| compound | space group | system | method | remark | energy of formation [eV] |
|---|---|---|---|---|---|
| LaScGa₂ | P4/mmm, tetragonal | neutral La_{Ga}, 32-atom cell, from the pure elements | DFT (PBEsol) | - | 1.8 |
| Ti₃Co₅B₂ | P4/mbm, tetragonal | neutral Cᵢ, 40-atom cell, from the pure elements | DFT (r2SCAN) | doubtful | 1.0 |
| MgTi₃Co₄ | R3̄m, rhombohedral | neutral V_{Ti} (8-fold site), 32-atom cell, from the pure elements | PET-OMat-S (machine-learned potential) | - | 2.8 |
| InGa2B2As5 | Cm | neutral As vacancy (site 3 of 5), 30-atom cell, from the pure elements | DFT (PBEsol) | doubtful: it relaxed to a cell whose proportions differ from the given one's by over 8% | 3.0 |
| CaMgCu | P4/nmm, tetragonal | neutral V_{Ca}, 48-atom cell, from the pure elements | DFT (PBEsol) | - | 2.0 |
| HfWTi₃C₅ | R3m, rhombohedral | neutral Ti_{W}, 40-atom cell, from the pure elements | AM05 | doubtful: it includes the strain energy of another functional's geometry | -2.0 |
| Zr₄RhCo | I422, tetragonal | neutral Bᵢ, 24-atom cell, from the pure elements | PET-OMat-S (machine-learned potential) | - | 0.0 |
| RuIr2Co | I-4m2 | neutral Co vacancy, 32-atom cell, from the pure elements | MACE-MPA-0 (machine-learned potential) | - | 1.9 |
| Zr₃NbC₂N₂ | P6̄m2, hexagonal | neutral V_{C}, 32-atom cell, from the pure elements | r2SCAN+D3(BJ) | - | 1.1 |
| MgRuSi4 | Fmmm | neutral Si interstitial, 24-atom cell, from the pure elements | WC | doubtful: it includes the strain energy of another functional's geometry | 2.1 |
| ordered W₀.₇₅Mo₀.₂₅ | I4/mmm, tetragonal | neutral V_{W} (site 3 of 3), 32-atom cell, W-rich | DFT-LDA | doubtful: it includes the strain energy of another functional's geometry | 4.0 |
| In6N5As | P3m1 | neutral N vacancy (site 3 of 5), 36-atom cell, from the pure elements | DFT (PBEsol) | - | 1.7 |
| CaLaPTe | R3m | neutral La vacancy, 28-atom cell, from the pure elements | DFT (r2SCAN) | - | 7.7 |
| La₃Si₂N₃O₄ | I4̄m2, tetragonal | neutral V_{N} (site 1 of 2), 48-atom cell, from the pure elements | WC | doubtful: it includes the strain energy of another functional's geometry | 3.5 |
| Ta2CrFe3 | R-3m | neutral Ta-on-Cr antisite, 24-atom cell, from the pure elements | DFT (r2SCAN) | - | 0.3 |
| BeB₂C₂ | Pmmn, orthorhombic | neutral B_{C} (site 1 of 3), 40-atom cell, from the pure elements | rev-vdW-DF2 | doubtful: it includes the strain energy of another functional's geometry | 2.4 |